First-principles data

Formula	Space group	Case	Theory	Remark	Result
La2YNbO7	No. 40	-	SevenNet-0+D3(BJ) (machine-learned potential)	doubtful: the cell and its end members may not have kept one structure	enthalpy of mixing ΔH_mix from the Cmcm end members La3NbO7 and Y3NbO7 -11.83 meV/atom
K4NaCl5	I4/m	(001) surface, 6.1 Å film	GGA-PBEsol	-	average nearest-neighbor distance 2.935 angstrom; distance between the top and bottom atomic planes of the slab 3.068 angstrom; minimum interatomic distance 2.784 angstrom
SnGeC2	-	sheet	HSE06@PBE	-	valence band maximum below the vacuum level 5.15 eV
AlB2-type VB2	No. 191	neutral N interstitial, 24-atom host supercell, B-rich regime	SCAN	doubtful: it includes the strain energy of another functional's geometry	energy of formation 4.88 eV